Calculated properties

We ran r²SCAN on VWCr [I4mm] and found that its permittivity at 633 nm (ε1) is 3.6 and its permittivity at 633 nm (ε2) is 28.
When tetragonal V4MoRu [P4/mmm] is calculated with r²SCAN, the mean interband ε2 from 800 to 2500 nm is 49.